wurtzite Al0.75Y0.25N(0001) sandwiched between short-circuited Hf(0001) electrodes, hcp hafnium contacts strained to fit a film 8 cation layers thick, ordered alloy with the less common cation in zigzag chains, single polarization domain; PBEsol with a finer k-mesh on r2SCAN+rVV10 geometries (remark: the same calculation in HSE06 missed its lab check; the electrode is strained by up to 5.0%; an interface reacted; a band edge may be pinned at the Fermi level); electron barrier (interface that the polarization points away from) 0.14 eV; electron barrier (interface that the polarization points toward) 0.71 eV; hole barrier (interface that the polarization points away from) 2.59 eV; hole barrier (interface that the polarization points toward) 2.02 eV
ferroelectric orthorhombic (Pca2_1) Hf0.5Zr0.5O2(111) sandwiched between short-circuited Pt(111) electrodes, 6 cation planes thick, ordered alloy, fcc Pt strained to fit the film, abrupt single-domain model, polarization counted from cubic fluorite, with 1/2 O added and 1/2 H added for each outermost cation at its top interface, polarized toward the top interface; r2SCAN+rVV10 (remark: the same calculation in HSE06 missed its lab check; an electrode reconstructed); electron barrier (interface that the polarization points away from) 2.51 eV; electron barrier (interface that the polarization points toward) 2.77 eV; hole barrier (interface that the polarization points away from) 2.08 eV; hole barrier (interface that the polarization points toward) 1.82 eV
a shorted capacitor of wurtzite AlN (0001) between Pt(111) electrodes, 8 cation planes thick, fcc Pt strained to fit the film, single domain, with 1/3 O added for each outermost cation at its top interface, polarized toward the top interface; PBEsol on r2SCAN+rVV10 geometries (remark: the same calculation in HSE06 missed its lab check; an electrode reconstructed; an interface reacted); electron barrier (interface that the polarization points away from) 2.95 eV; electron barrier (interface that the polarization points toward) 1.75 eV; hole barrier (interface that the polarization points away from) 1.23 eV; hole barrier (interface that the polarization points toward) 2.43 eV
wurtzite Al0.67Sc0.33N(0001) film sandwiched between Ti-terminated TiN(111) electrodes under short-circuit conditions, 8 cation planes thick, ordered alloy with zigzag chains of the rarer cation, rock-salt TiN strained to fit the film, single domain, with Ga in place of all the outermost cations at its top interface, polarized toward the top interface; PBEsol with a finer k-mesh on r2SCAN+rVV10 geometries (remark: the same calculation in HSE06 missed its lab check; the electrode is strained by up to 5.6%; an interface reacted); electron barrier (interface that the polarization points away from) 0.34 eV; electron barrier (interface that the polarization points toward) 0.43 eV; hole barrier (interface that the polarization points away from) 2.40 eV; hole barrier (interface that the polarization points toward) 2.31 eV
orthorhombic (Pca2_1) ZrO2(001) ferroelectric capacitor with Mo(110) electrodes at zero bias, 8 cation planes thick, bcc Mo strained to fit the film, abrupt single-domain model, polarization counted from cubic fluorite, with 1/2 O added and 1/2 H added for each outermost cation at its top interface, polarized toward the top interface; r2SCAN+rVV10 (remark: the same calculation in HSE06 missed its lab check); electron barrier (interface that the polarization points away from) 1.42 eV; electron barrier (interface that the polarization points toward) 1.33 eV; hole barrier (interface that the polarization points away from) 3.00 eV; hole barrier (interface that the polarization points toward) 3.08 eV
shorted Hf0.5Zr0.5O2 FeCAP (Pca21 phase, (001) orientation) with HfN(110) on both sides, cation-ordered monodomain film of 8 cation layers, rocksalt HfN electrodes strained to the film lattice, sharp interfaces, P relative to cubic fluorite; PBEsol with a finer k-mesh on r2SCAN+rVV10 geometries (remark: the same calculation in HSE06 missed its lab check; the electrode is strained by up to 5.1%; a band edge may be pinned at the Fermi level; electrons in the film probably pin an interface's barrier); electron barrier (interface that the polarization points away from) 0.77 eV; electron barrier (interface that the polarization points toward) 0.19 eV; hole barrier (interface that the polarization points away from) 3.23 eV; hole barrier (interface that the polarization points toward) 3.81 eV
a shorted capacitor of wurtzite Al0.67Sc0.33N (0001) between W(110) electrodes, 8 cation planes thick, ordered alloy with zigzag chains of the rarer cation, bcc W strained to fit the film, abrupt single-domain model, with 1/3 N added for each outermost cation at its top interface, polarized away from the top interface; PBEsol on r2SCAN+rVV10 geometries (remark: the same calculation in HSE06 missed its lab check); electron barrier (interface that the polarization points away from) 0.97 eV; electron barrier (interface that the polarization points toward) 1.21 eV; hole barrier (interface that the polarization points away from) 1.86 eV; hole barrier (interface that the polarization points toward) 1.62 eV
a shorted capacitor of polar (Pca21) Hf0.5Zr0.5O2 (001) between Ta-ended TaN(111) electrodes, 8 cation planes thick, ordered alloy, rock-salt TaN strained to fit the film, abrupt single-domain model, polarization counted from cubic fluorite, with 1/2 F added for each outermost cation at its top interface, polarized away from the top interface; RPBE on r2SCAN+rVV10 geometries (remark: the same calculation in HSE06 missed its lab check; an electrode reconstructed); electron barrier (interface that the polarization points away from) 1.18 eV; electron barrier (interface that the polarization points toward) 1.61 eV; hole barrier (interface that the polarization points away from) 2.99 eV; hole barrier (interface that the polarization points toward) 2.55 eV
wurtzite Zn0.67Mg0.33O(0001) film sandwiched between Zr-terminated ZrN(111) electrodes under short-circuit conditions, monodomain film with 8 cation planes, chemically ordered with the minority cation in zigzag chains, lattice mismatch taken up by straining the rocksalt ZrN; r2SCAN+rVV10 (remark: the same calculation in HSE06 missed its lab check; an interface reacted; carriers spilled into the film in r2SCAN+rVV10, so barriers and fields reflect a pinned band edge, not the interface); electron barrier (interface that the polarization points away from) -0.09 eV; electron barrier (interface that the polarization points toward) -0.92 eV; hole barrier (interface that the polarization points away from) 2.23 eV; hole barrier (interface that the polarization points toward) 3.06 eV
IrO2(100)(O-terminated)/HfO2(001)/IrO2(100)(O-terminated) supercell in short circuit, with HfO2 in the monoclinic P21/c phase, 8 cation planes thick, clamped to the polar phase's lattice, twofold axis a along the polar phase's long axis, rutile IrO2 strained to fit the film, abrupt single-domain model; r2SCAN+rVV10 (remark: the same calculation in HSE06 missed its lab check; the electrode is strained by up to 5.1%; an electrode reconstructed); electron barrier (mean of both interfaces) 2.72 eV; hole barrier (mean of both interfaces) 1.90 eV
wurtzite Al0.67Sc0.33N(0001) sandwiched between short-circuited Ru(0001) electrodes, 8 cation planes thick, ordered alloy with zigzag chains of the rarer cation, hcp Ru strained to fit the film, abrupt single-domain model, with 1/3 N removed for each outermost cation at its top interface, polarized away from the top interface; LDA on r2SCAN+rVV10 geometries (remark: the same calculation in HSE06 missed its lab check); electron barrier (interface that the polarization points away from) 1.01 eV; electron barrier (interface that the polarization points toward) 1.42 eV; hole barrier (interface that the polarization points away from) 1.78 eV; hole barrier (interface that the polarization points toward) 1.38 eV
short-circuited capacitor of wurtzite Al0.67Sc0.33N (0001) between a Pt(111) bottom electrode and an Au(111) top electrode, 8 cation planes thick, ordered alloy with zigzag chains of the rarer cation, fcc Pt and fcc Au strained to fit the film, abrupt single-domain model, polarized toward the top interface; LDA on r2SCAN+rVV10 geometries (remark: the same calculation in HSE06 missed its lab check); electron barrier (interface that the polarization points away from) 1.42 eV; electron barrier (interface that the polarization points toward) 1.13 eV; hole barrier (interface that the polarization points away from) 1.22 eV; hole barrier (interface that the polarization points toward) 1.50 eV
orthorhombic (Pca2_1) Hf0.5Zr0.5O2(001) ferroelectric capacitor with V(111) electrodes at zero bias, single-domain ordered-alloy slab with 8 cation planes, bcc vanadium strained to fit it, atomically abrupt interfaces, polarization measured from the cubic fluorite structure; HSE06 band edges on the r2SCAN+rVV10 line-up (remark: this method missed its lab check; an electrode reconstructed); electron barrier (interface that the polarization points away from) 1.48 eV; electron barrier (interface that the polarization points toward) 1.68 eV; hole barrier (interface that the polarization points away from) 4.29 eV; hole barrier (interface that the polarization points toward) 4.08 eV
polar Pca2_1 Hf0.5Zr0.5O2(001) slab between the Ti faces of two TiN(111) electrodes shorted together, 8 cation planes thick, ordered alloy, rock-salt TiN strained to fit the film, abrupt single-domain model, polarization counted from cubic fluorite, with La in place of all the outermost cations and 1/2 O removed for each outermost cation at its top interface, polarized toward the top interface; LDA on r2SCAN+rVV10 geometries (remark: the same calculation in HSE06 missed its lab check; sensitive to spin); electron barrier (interface that the polarization points away from) 0.71 eV; electron barrier (interface that the polarization points toward) 0.80 eV; hole barrier (interface that the polarization points away from) 3.27 eV; hole barrier (interface that the polarization points toward) 3.18 eV
shorted MIM capacitor with a wurtzite Al0.67Sc0.33N(0001) dielectric and Pt(111) electrodes, thickness 8 cation planes, zigzag-ordered alloy, fcc Pt electrode strained to the film, abrupt single-domain model, top-interface electrode layer adjacent to the film made entirely of Ru, polarization oriented toward the top interface; TASK on r2SCAN+rVV10 geometries (remark: the same calculation in HSE06 missed its lab check); electron barrier (interface that the polarization points away from) 2.30 eV; electron barrier (interface that the polarization points toward) 2.27 eV; hole barrier (interface that the polarization points away from) 1.63 eV; hole barrier (interface that the polarization points toward) 1.66 eV
short-circuited Cu(001)/PbTiO3(001)/Cu(001) capacitor with a tetragonal P4mm film, film of 16 cation planes, TiO2 (bottom) and PbO (top) terminations, fcc Cu electrodes coherently strained to the film, sharp interfaces, monodomain, spontaneously switched from P down to P up; PBEsol on r2SCAN+rVV10 geometries (remark: the same calculation in HSE06 missed its lab check; the electrode is strained by up to 8.7%; a band edge is near the Fermi level in r2SCAN+rVV10, so carriers may spill into the film); electron barrier (interface that the polarization points away from) 0.76 eV; electron barrier (interface that the polarization points toward) 0.12 eV; hole barrier (interface that the polarization points away from) 0.91 eV; hole barrier (interface that the polarization points toward) 1.54 eV